DFT results

Compound	Space group	Case	Theory	Mean distance to the nearest neighbour [Å]	Distance between the film's outermost nuclei [Å]	Shortest distance between two atoms [Å]
(11$\bar{2}$0) C1 Si7 surface	#160	film thickness 3.7 Å	PBEsol	2.101	2.582	1.805
CdO	Fm-3m	(001) surface, 14.1 Å film	r2SCAN	2.347	11.77	2.337